- YTlSSe (space group #186): TM (remark: doubtful) mean electron mass 0.47 electron masses
- Ti2V2AlN3 (space group #194): r2SCAN meta-GGA density of states within about 0.4 eV of the Fermi level 0.531 states/eV per atom